compound & case & method & remark & E$_{vac}$ − E$_{F}$ [eV] \\
\hline
Mn$_{8}$N (manganese nitride) & (111) surface slab, thickness ≈ 8 Å & PBEsol & doubtful & 5.19 \\